Task: estimate the ωB97X-D3(BJ) result for gaseous ZrHF3 (name: trifluorohydridozirconium).
Answer: zero-point energy 0.331 eV, lowest harmonic wavenumber 164 cm-1 and highest harmonic wavenumber 1758 cm-1

Q: What does ωB97X-D3(BJ) give for gaseous Te(CF3)Cl⁻ (doublet, anion of: chloro(trifluoromethyl)tellurium)?
A: The zero-point energy is 0.369 eV, the lowest harmonic wavenumber is 21 cm-1 and the highest harmonic wavenumber is 1120 cm-1.

Q: What does ωB97X-D3(BJ) give for gaseous Co(O2CH) (name: (formato)cobalt)?
A: The zero-point energy is 0.634 eV, the lowest harmonic wavenumber is 253 cm-1 and the highest harmonic wavenumber is 3058 cm-1.

Task: estimate the ωB97X-D3(BJ) result for gaseous BeCl (name: beryllium monochloride).
Answer: zero-point energy 0.051 eV and harmonic wavenumber 830 cm-1

Q: What does ωB97X-D3(BJ) give for gaseous Rh(MeCp)(C4H6)⁻ (doublet, rearranged, anion of: (butadiene)(methylcyclopentadienyl)rhodium) (remark: the ion is at best metastable)?
A: The zero-point energy is 5.343 eV.

Q: What does ωB97X-D3(BJ) give for gaseous N2O⁺ (doublet, cation of: nitrous oxide)?
A: The zero-point energy is 0.252 eV.

Q: What does ωB97X-D3(BJ) give for gaseous SiMe2(OSiMe3)2 (name: octamethyltrisiloxane)?
A: The zero-point energy is 8.402 eV.

Q: What does ωB97X-D3(BJ) give for gaseous CF3SO3H⁻ (doublet, in loosely held pieces, anion of: trifluoromethanesulfonic acid)?
A: The zero-point energy is 0.976 eV.

Q: What does ωB97X-D3(BJ) give for gaseous Rh(Me-amd)⁻ (quartet, anion of: (N,N'-dimethylacetamidinato)rhodium) (remark: a ground state's spin is unsure)?
A: The zero-point energy is 3.514 eV.

Task: estimate the ωB97X-D3(BJ) result for gaseous GaMe2(OH)⁻ (doublet, anion of: hydroxodimethylgallium) (remark: the ion is at best metastable).
Answer: zero-point energy 2.252 eV

Task: estimate the ωB97X-D3(BJ) result for gaseous SiCl2(NEtMe)⁻ (singlet, anion of: dichloro(ethylmethylamido)silicon).
Answer: zero-point energy 3.094 eV

Q: What does ωB97X-D3(BJ) give for gaseous Ni(C2Me2)(CO)2⁻ (doublet, anion of: (2-butyne)dicarbonylnickel) (remark: more diffuse functions might bind the anion more; the ion is at best metastable)?
A: The zero-point energy is 2.741 eV.